DFT results

r²SCAN+rVV10 predicts that the etch step *Ga + *OH + HCl(g) + H2O(g) → *Ga-Cl + H2O(g) + H2O(g) (HCl turning OH into H2O, with H2O as the proton's relay) on hydroxylated β-Ga2O3(010) with surface densities of 5.8 nm⁻² terminal OH and 5.8 nm⁻² bridging OH (lateral cell size: 1.37 nm²) has a d(Ga–Cl) of the new bond in the product of 2.31 Å.